DFT results

Q: What does r2SCAN give for TiAgIn (F-43m)?
A: The bulk modulus is 98 GPa.

Task: estimate the r2SCAN result for monoclinic potassium tungsten molybdenum telluride KWMo2Te3 (P2_1/m, monoclinic).
Answer: bulk modulus 31 GPa